Calculations on an O atom (bonded to 1 In, 1 Ga and 1 Zn; 3.49 Å from the defect) at interstitial H (charge -1; as a hydroxyl; nearest metals Ga at 2.4 Å, Zn at 2.5 Å, Zn at 2.5 Å, Zn at 2.7 Å and Ga at 2.7 Å) in a-InGaZnO (In:Ga:Zn = 1:3:2) with DFT (r2SCAN) (remark: not checked against measurements; a learned potential made the glass; metals trap two of the electrons, and in HSE06 such forms are almost never as stable as charge +1; includes a lasting rearrangement of the glass; without the cell's charged background, about 0.2 eV higher per unit of positive charge; with the core hole its sign may differ) yield an O 1s binding energy shift in the initial-state approximation, relative to the O mean in the pristine film of -0.67 eV and an initial-state oxygen 1s core-electron binding energy minus that of the same atom without the defect of 0.17 eV.

With harmonic transition-state theory on rev-vdW-DF2, we obtain for the reaction Ni(iPr-amd)* → Ni(CH3CH(CH3)NC(CH3)NC(CH3)CH3)* + H* on Al/Ni-terminated NiAl(110) (iPr-amd: N,N'-diisopropylacetamidinate) (remark: this method missed its lab check on barriers) a 200 °C forward rate constant, log10(k/s⁻¹) of 1.3, a 300 °C forward rate constant, log10(k/s⁻¹) of 3.5, a 400 °C forward rate constant, log10(k/s⁻¹) of 5.0 and a 300 °C reverse rate constant per site at unit coverages, log10(k/s⁻¹) of 7.2.

With LC-ωPBE-D3(BJ)/SMD//B3LYP-D4, we obtain for the aqueous cleavage of the Si-O bond of Si(OH)-O at a corner of the cage Si4O6, whose other corners bear H (a cluster model of SiO2) by HF (plus 3 explicit H2O, etchant conc. 1 M, proceeding associatively) (remark: this method missed its lab check) an activation free energy at 25 °C (largest rise from the reactants or any earlier minimum) of 45.3 kJ mol⁻¹ and a log10 of the Eyring rate constant per bond (s⁻¹) at 25 °C and 1 M etchant of 4.9.

With hybrid DFT (HSE06), we obtain for V_N near the interfaces of Si₃N₄ on polar-terminated Al₀.₂₅Ga₀.₇₅N (interface 2 between Al₀.₂₅Ga₀.₇₅N (N face, (0001̄)) and amorphous Si₃N₄, 4.0 Å into the Si₃N₄, 3 Si nearest neighbours) (remark: one site in one model) a M_tot (spin) for charge state +1 of 0.00 μ_B and a d_min(Si–Si) across the vacancy, q = +1 of 2.58 angstrom.

With PBEsol (partly with r²SCAN force constants) + T-matrix and Boltzmann transport, we obtain for Na on Al's site in wurtzite AlN [P63mc] (charge -2, no free-carrier scattering, averaged over directions) (remark: the same calculation in r2SCAN missed its lab check on dopants that give free carriers; the defect's scattering is probably a little low) a critical defect concentration for a 10% drop in κL at 300 K of 7.1e+18 cm^-3 and a critical defect concentration for a 50% drop in κL at 300 K of 1e+20 cm^-3.

Calculations on S_Si at the CoSi₂(111)/β-Si₃N₄(0001) coincidence interface (Si-terminated CoSi₂) (solute on an Si site 0.7 Å from the interface, one per 0.49 nm², 4:1 cell match, 0° rotation, Si₃N₄ strain -1.2% and -1.2%) with DFT (r2SCAN) (remark: not checked against measurements; an idealized interface, with no sites tried inside the Si3N4) yield an impurity segregation energy with respect to a substitutional lattice site in bulk CoSi₂ (negative if bound) of 0.84 eV.

With B3LYP-D4/C-PCM with 12 explicit outer waters, we obtain for [Pd(C₃H₄N₂)(H₂O)₃]2+ (solvent: water) (square planar, singlet, ligand bound by 1 ring N, protonated at ring N; ligand, in any protonation state: pyrazole) a dav(Pd–N_ring) of 1.998 angstrom, an average palladium–water bond length of 2.047 angstrom, a count of donated hydrogen bonds to outer-sphere water of 6 and a nHB accepted from outer-shell waters of 1.

With DD-PBE0 on HSE06 geometries, we obtain for the point defect Co_Ga in InGaZnO₄ [P2/m, monoclinic] (Ga and Zn ordered in rows, charge +1, spin 3/2, about Cs symmetry, nucleus: O with 1 Co at 1.84 Å and 3 In at 2.31 to 2.32 Å, 1.84 Å from the atom with the most spin) (remark: the ground state is unsure) an isotropic hyperfine parameter a for ¹⁷O of -5.90 MHz, a ¹⁷O dipolar hyperfine coupling T (A∥ = a_iso + 2T) of 7.22 MHz, a CQ(¹⁷O) of -7.06 MHz and a local spin population from Voronoi analysis of -0.054 electrons.

With detailed balance with unit sticking on r²SCAN+rVV10//rev-vdW-DF2, we obtain for WO2Br2 adsorbed on W(110) (remark: the same calculation in rev-vdW-DF2 missed its lab check on binding energies; a bond is so stretched that an adsorbate may be little more than its pieces) a log₁₀ of the desorption rate coefficient in s⁻¹ at 200 °C of -37.9, a log₁₀ of the desorption rate coefficient in s⁻¹ at 300 °C of -28.1 and a log₁₀ of the desorption rate coefficient in s⁻¹ at 400 °C of -21.3.

Calculations on As migration by the interstitial mechanism in HfSiO4 [I41/amd] (path: the lowest for long-range travel along one line, charge -1) with DFT (r2SCAN) (remark: not checked against measurements) yield a migration energy barrier of 0.75 eV.

With B2GP-PLYP-D3(BJ)//ωB97X-D3(BJ), we obtain for the gas-phase dissociative ionization e⁻ + Mo(MeCp)(CO)(NO) → Mo(MeCp)(CO) + NO⁺ + 2 e⁻ (remark: not checked against measurements; a ground state's spin is unsure; spin-contaminated) a thermodynamic energy threshold E_thr at 0 K of 13.27 eV.

Calculations on CH3CHO adsorbed on Cu(111) with optB88-vdW//rev-vdW-DF2 (remark: the same calculation in rev-vdW-DF2 missed its lab check on binding energies) yield an adsorption Gibbs free energy ΔG_ads(T, p) at T = 200 °C and p = 10 Pa, harmonic approximation of 0.74 eV, an adsorption Gibbs free energy ΔG_ads(T, p) at T = 300 °C and p = 10 Pa, harmonic approximation of 0.96 eV and an adsorption Gibbs free energy ΔG_ads(T, p) at T = 400 °C and p = 10 Pa, harmonic approximation of 1.18 eV.